DFT results

compound, system, method, remark, result
Mo(110) (clean surface), "reaction [C2H5S]* + MoCl5 → Cl* + [C2H5S]MoCl4 at a full inhibitor layer of ethanethiol (bound by EtSH → C2H5S* + ½ H2; 5.9 per nm²), 1.54 nm² cell", r2SCAN+rVV10, not checked against measurements, reaction energy (from the separated reactants to the separated products) -0.04 eV
elementary step CH₃NC(CH₃)NCH* + O* → CH₃NC(CH₃)NC* + OH* on Ru(0001), -, rev-vdW-DF2, not checked against measurements, reaction energy (each species adsorbed separately) 0.61 eV
α-cristobalite SiO₂(101) with 4.9 single Si-OH groups per nm², "reaction O-Zr(C5H5)(NMe2)2* + O3 → O-Zr(NMe2)2(C5H5O3)* (oxidant's insertion; following O-H* + ZrCp(NMe2)3 → O-Zr(C5H5)(NMe2)2* + HNMe2; the grafted Zr is bonded to one O of the surface), 1.63 nm² cell", HSE06-D3(BJ)//r2SCAN+rVV10, not checked against measurements, reaction energy (from the separated reactants to the product) -0.86 eV
elementary step Ir(CH₂CHCH₂)₃* + O* → Ir(CH₂CHCH₂)₂* + CH₂CH(CH₂)O* on Ir(211), -, RPBE//rev-vdW-DF2, this method puts whole depositions too far uphill, reaction energy (each species adsorbed separately) -0.16 eV
reaction TiNI₂* + H* → TiNI* + HI* on the N/Ti-terminated TiN(100) surface, -, optB88-vdW//rev-vdW-DF2, this method puts whole depositions too far uphill, reaction energy (each species adsorbed separately) 2.33 eV
elementary step CHCHCHCHCC* + O* → CCHCHCHCC* + OH* on Cu(111), -, RPBE//rev-vdW-DF2, not checked against measurements, reaction energy (each species adsorbed separately) -0.45 eV
elementary step CH₃CH₂C(O)CHCHCHCH* + O* → CH₃CHC(O)CHCHCHCH* + OH* on Rh(111), -, RPBE//rev-vdW-DF2, not checked against measurements, reaction energy (each species adsorbed separately) 0.21 eV
Nb(110) with a terrace F coverage of 3.3 nm⁻², "etch step *NbOF + *F → NbOF2(g) (the Nb is an adatom, and takes F from the terrace), 1.23 nm² cell", r2SCAN+rVV10, not checked against measurements; its electronic state is in doubt; the product is barely a minimum, "reaction energy (to the adsorbed products, before desorption) 0.61 eV"
W(110) (clean surface), "reaction [S]* + SiH(NMe2)3 → NMe2* + [S]SiH(NMe2)2* (SiH(NMe2)3 = tris(dimethylamino)silane) at a full inhibitor layer of butanethiol (bound by BuSH → C4H9* + S* + ½ H2; 2.7 per nm²), 1.48 nm² cell", optB88-vdW//r2SCAN+rVV10, not checked against measurements; the separated products may be too high, reaction energy (from the separated reactants to the separated products) 3.34 eV